DFT results

r2SCAN+rVV10 run on tetragonal Sn2CS2 [I4/mmm] finished: average volume per atom = 18.1 Å^3/atom
r2SCAN+D3(BJ) run on monoclinic Ga3AlSb2As2 [Cm] finished: average volume per atom = 25.4 Å^3/atom
rev-vdW-DF2 run on WMoSe3Te [P3m1], -2.25% uniaxial strain along [11-20] finished: average volume per atom = 21.4 Å^3/atom
PET-OMat-S (machine-learned potential) run on cubic RuCo [Pm-3m] finished: average volume per atom = 12.5 Å^3/atom
SevenNet-0 (machine-learned potential) run on trigonal MnFeNi [P3m1] finished: average volume per atom = 10.6 Å^3/atom
GGA-PBEsol run on tetragonal Sr2RuNbO6 [I4/m], -2% uniaxial strain parallel to [110] finished: average volume per atom = 12.2 Å^3/atom
GGA-PBE run on monoclinic Hf2Ti2VSi3 [Pm], under biaxial strain of -0.75% in the (010) plane finished: average volume per atom = 16.4 Å^3/atom
SevenNet-l3i5 (machine-learned potential) run on Sr2ZnBi2 [Ibam], +1.2% uniaxial strain along [001] finished: average volume per atom = 35.0 Å^3/atom
RPBE run on monoclinic Sn3Ge5 [Pm], under biaxial strain of +1% in the (001) plane finished: average volume per atom = 30.2 Å^3/atom
SevenNet-0 (machine-learned potential) run on monoclinic SiAl5 [C2/m] finished: average volume per atom = 16.2 Å^3/atom
MACE-MPA-0 (machine-learned potential) run on Au9Ag2CuIn3 [P3m1], at 2 GPa finished: average volume per atom = 20.5 Å^3/atom
SevenNet-l3i5 (machine-learned potential) run on orthorhombic Cu3CSe [Pmmm], +0.5% uniaxial strain parallel to [100] finished: average volume per atom = 14.1 Å^3/atom
GGA-PBEsol run on orthorhombic ZrTi7Si8 [Pmmm] finished: average volume per atom = 14.5 Å^3/atom
PET-OMat-S+D3(BJ) (machine-learned potential) run on Li2TaNbO6 [R3], +1.2% uniaxial strain along [11-20] finished: average volume per atom = 10.7 Å^3/atom
GGA-PBEsol run on tetragonal Ru2N [I41/amd] finished: average volume per atom = 11.1 Å^3/atom
vdW-DF-C09 run on monoclinic HfWTi2O8 [Pm], under biaxial strain of +1% in the (001) plane finished: average volume per atom = 11.2 Å^3/atom